## rearranged a-Si3N4 slab with NH2 and NH species, recoil ejection of N from the surface, 1.16 nm² slab at 0 K, N launched along the outward normal from 2.80 Å below the top atom, 3 bonds to substrate Si
r²SCAN molecular dynamics results
remark: not checked against measurements; a learned potential made the glass; from the kinematics of one elastic head-on hit from behind, so not a sputtering threshold
minimum He ion energy to give the threshold recoil: 16.6 eV
minimum Ne ion energy to give the threshold recoil: 11.9 eV
minimum Ar ion energy to give the threshold recoil: 14.9 eV
minimum Kr ion energy to give the threshold recoil: 23.4 eV
minimum Xe ion energy to give the threshold recoil: 33.0 eV
minimum electron energy to give the threshold recoil: 68.7 keV

## a-HfO2, initially bare, after adding HF at 10.0 nm⁻², recoil ejection of H from the surface, H coordinated to 1 F of the surface, topmost atom 2.12 Å higher, H kicked straight out along the normal, lateral cell area 1.19 nm², 0 K
r²SCAN molecular dynamics results
remark: not checked against measurements; a weaker kick sends it skimming sideways, and might free it in the end; a learned potential made the glass; from the kinematics of one elastic head-on hit from behind, so not a sputtering threshold
minimum He ion energy to give the threshold recoil: 11.7 eV
minimum Ne ion energy to give the threshold recoil: 41.4 eV
minimum Ar ion energy to give the threshold recoil: 78.2 eV
minimum Kr ion energy to give the threshold recoil: 160 eV
minimum Xe ion energy to give the threshold recoil: 248 eV
minimum electron energy to give the threshold recoil: 3.44 keV

## hydroxylated anatase TiO2(001), with 4.7 terminal OH per nm², recoil ejection of H from the surface, PKA: outermost H with 1 H–O bond to the surface, direction: outward normal, cell: 1.28 nm², temperature: 0 K
r²SCAN molecular dynamics results
remark: not checked against measurements; from the kinematics of one elastic head-on hit from behind, so not a sputtering threshold
minimum He ion energy to give the threshold recoil: 9.02 eV
minimum Ne ion energy to give the threshold recoil: 32.0 eV
minimum Ar ion energy to give the threshold recoil: 60.4 eV
minimum Kr ion energy to give the threshold recoil: 123 eV
minimum Xe ion energy to give the threshold recoil: 192 eV
minimum electron energy to give the threshold recoil: 2.66 keV

## bare Si(111), with adatoms and rest atoms (2×2), recoil ejection of Si from the surface, kick along the outward normal to the outermost Si, 4 Si-Si bonds to the surface, 1.54 nm² cell at 0 K
r²SCAN molecular dynamics results
remark: this method missed its lab check on differences between elements' cohesive energies; from the kinematics of one elastic head-on hit from behind, so not a sputtering threshold
minimum He ion energy to give the threshold recoil: 15.4 eV
minimum Ne ion energy to give the threshold recoil: 6.90 eV
minimum Ar ion energy to give the threshold recoil: 6.93 eV
minimum Kr ion energy to give the threshold recoil: 8.93 eV
minimum Xe ion energy to give the threshold recoil: 11.6 eV
minimum electron energy to give the threshold recoil: 79.8 keV

## Mo(110), with half a layer of O in threefold hollows (2×1), then modified (added Cl: 7.2 per nm²), recoil ejection of Cl from the surface, Cl recoil perpendicular to and away from the surface, outermost site, 3 Cl–Mo surface bonds, cell area 1.12 nm², 0 K
r²SCAN molecular dynamics results
remark: this method missed its lab check on differences between elements' cohesive energies; the fragment may still share charge with the slab where its flight was stopped; from the kinematics of one elastic head-on hit from behind, so not a sputtering threshold
minimum He ion energy to give the threshold recoil: 8.86 eV
minimum Ne ion energy to give the threshold recoil: 3.49 eV
minimum Ar ion energy to give the threshold recoil: 3.24 eV
minimum Kr ion energy to give the threshold recoil: 3.86 eV
minimum Xe ion energy to give the threshold recoil: 4.82 eV
minimum electron energy to give the threshold recoil: 49.8 keV

## initially clean Al(111) with 14.5 O atoms added per nm², recoil ejection of Al from the surface, Al pushed directly away from the surface along its normal, 9 Al-Al and 3 Al-O bonds holding it, 0.72 Å beneath the uppermost atom, 0.83 nm² cell at 0 K
r²SCAN molecular dynamics results
remark: this method missed its lab check on differences between elements' cohesive energies; from the kinematics of one elastic head-on hit from behind, so not a sputtering threshold
minimum He ion energy to give the threshold recoil: 22.2 eV
minimum Ne ion energy to give the threshold recoil: 10.2 eV
minimum Ar ion energy to give the threshold recoil: 10.4 eV
minimum Kr ion energy to give the threshold recoil: 13.5 eV
minimum Xe ion energy to give the threshold recoil: 17.6 eV
minimum electron energy to give the threshold recoil: 111 keV

## initially clean Ru(0001) with 7.9 O atoms added per nm², recoil ejection of Ru from the surface, Ru pushed directly away from the surface along its normal, 9 Ru-Ru and 2 Ru-O bonds holding it, 1.16 Å beneath the uppermost atom, 0.76 nm² cell at 0 K
r²SCAN molecular dynamics results
remark: this method missed its lab check on differences between elements' cohesive energies; it probably has to squeeze past another atom; from the kinematics of one elastic head-on hit from behind, so not a sputtering threshold
minimum He ion energy to give the threshold recoil: 74.4 eV
minimum Ne ion energy to give the threshold recoil: 19.7 eV
minimum Ar ion energy to give the threshold recoil: 13.4 eV
minimum Kr ion energy to give the threshold recoil: 11.0 eV
minimum Xe ion energy to give the threshold recoil: 11.1 eV
minimum electron energy to give the threshold recoil: 369 keV

## bare non-crystalline InGaZnO4, recoil ejection of Zn from the surface, 1.16 nm² slab at 0 K, Zn launched along the outward normal from 1.55 Å below the top atom, 3 bonds to substrate O
r²SCAN molecular dynamics results
remark: not checked against measurements; a learned potential made the glass; from the kinematics of one elastic head-on hit from behind, so not a sputtering threshold
minimum He ion energy to give the threshold recoil: 51.9 eV
minimum Ne ion energy to give the threshold recoil: 15.7 eV
minimum Ar ion energy to give the threshold recoil: 12.0 eV
minimum Kr ion energy to give the threshold recoil: 11.5 eV
minimum Xe ion energy to give the threshold recoil: 12.7 eV
minimum electron energy to give the threshold recoil: 267 keV

## ZrO2(-111) (monoclinic), bare then modified, O ⟶ 2 Cl at 0.8 nm⁻², recoil ejection of Cl from the surface, 1.33 nm² slab at 0 K, Cl launched along the outward normal from 0.16 Å below the top atom, 2 bonds to substrate Zr
r²SCAN molecular dynamics results
remark: not checked against measurements; it probably comes clear as an ion, and the cost of making it neutral is counted; from the kinematics of one elastic head-on hit from behind, so not a sputtering threshold
minimum He ion energy to give the threshold recoil: 17.0 eV
minimum Ne ion energy to give the threshold recoil: 6.69 eV
minimum Ar ion energy to give the threshold recoil: 6.21 eV
minimum Kr ion energy to give the threshold recoil: 7.41 eV
minimum Xe ion energy to give the threshold recoil: 9.24 eV
minimum electron energy to give the threshold recoil: 91.8 keV

## initially clean Cu(110) with 11.2 Br atoms added per nm², recoil ejection of Br from the surface, Br recoil perpendicular to and away from the surface, outermost site, 2 Br–Cu surface bonds, cell area 0.72 nm², 0 K
r²SCAN molecular dynamics results
remark: this method missed its lab check on differences between elements' cohesive energies; from the kinematics of one elastic head-on hit from behind, so not a sputtering threshold
minimum He ion energy to give the threshold recoil: 24.0 eV
minimum Ne ion energy to give the threshold recoil: 6.78 eV
minimum Ar ion energy to give the threshold recoil: 4.91 eV
minimum Kr ion energy to give the threshold recoil: 4.37 eV
minimum Xe ion energy to give the threshold recoil: 4.64 eV
minimum electron energy to give the threshold recoil: 140 keV